| Compound | Space group | Case | Method | Calculated band gap E_g [eV] | experiment |
|---|---|---|---|---|---|
| Cl4 Cs2 I2 Te1 | I4/mmm, #139 | at a pressure of 4.5 GPa | WC | 1.32 | - |
| SeO2 | C2/c | - | PBEsol+D3(BJ) | 2.58 | - |
| tetragonal PbTiO₃ | P4mm, #99 | uniaxial [100] strain of -3.6% | MS-B86bl | 2.20 | - |
| O12 Se3 Te1 | P2, #3 | - | RS-DDH+SOC | 3.37 | - |
| Pt2 S2 Se1 Te1 | P1, #1 | - | DFT (LDA) | 0.00 | - |
| KLi2PS4 | I-42m | - | DD-RSH-CAM | 4.63 | - |
| O5 Sr2 Zn3 | Immm, #71 | - | DFT-r2SCAN | 0.99 | - |
| Ta4Pd5Au | Cmmm | - | HSE12 | 0.00 | - |
| Be1 Ca1 F4 | I4₁/a, #88 | shear strain of +5.4% between the [110] and [001] directions | DFT-HSE06 | 10.34 | - |
| rock-salt BaO | - | shear strain of +4.5% between the [001] and [110] directions | DFT-HSE06 | 3.33 | unstrained BaO (NaCl structure, Fm-3m): band gap 3.98 eV (2 K, direct, at X) |
| Br6 Li1 Rb1 Te1 | P312, #149 | same cell size and shape as RbLiTeCl₆ | DFT-HSE06 | 3.22 | - |
| wurtzite ZnS | P63mc | -1% biaxial strain in the (10-10) plane | M06-2X | 6.22 | unstrained ZnS (2H, P63mc): band gap 3.91 eV (2 K, gap at Gamma) |